First-principles data

Ba2Bi2O2Se3 (C2/m), (010) surface plane, 4.2 Å thick layer by PBE (remark: doubtful: it includes the strain energy of another functional's geometry) -> E_surf 0.39 J m-2
WSeS (C2/m), sheet, 1 layer by PBE+D3(BJ) -> conduction band minimum below the vacuum level 3.52 eV
WIr2 (Fd-3m) by vdW-DF-cx -> DOS near E_F (about ±0.4 eV) 1.137 states/eV per atom
InBi (P4/nmm), (100) surface plane, 12.2 Å thick layer by PBE (remark: doubtful) -> DOS near E_F (about ±0.2 eV) 0.500 states/eV per atom
ordered Sn0.25Ge0.75S1.5Se0.5 (P1) by PBEsol -> V/N 25.5 Å³/atom
ordered PbSe0.5S0.5, sheet by optB88-vdW -> direction-averaged hole mass m_h (harmonic mean) 0.173 m_0
SnPS3 (R-3), thallium dopant on a tin site, 1 out of 6 by LDA -> calculated maximum gap around the Fermi energy 1.083 eV, calculated energy gap between occupied and unoccupied states 0.000 eV
ordered HfSnTe0.5S1.5Se2, sheet by HSE06 -> calculated bandgap 0.65 eV
delafossite CuRhO2 (R-3m), (11-20) surface plane, 7.7 Å thick layer by r2SCAN -> mean nearest-neighbor separation 1.872 Å, film thickness (nucleus to nucleus) 6.041 Å, shortest interatomic distance 1.808 Å
Zr2N2S (P63/mmc), Sb substituting for S, 1 in 8 by r2SCAN -> calculated energy gap between occupied and unoccupied states 0.000 eV
ordered Ga0.5Al0.5Sb0.875As0.125 (R3m) by PBEsol (remark: doubtful: the gap is so narrow that the bands may be crossed or inverted) -> calculated bandgap 0.14 eV
Na2SnO3 (C2/c) by MACE-MPA-0 (machine-learned potential) -> V/N 12.6 Å³/atom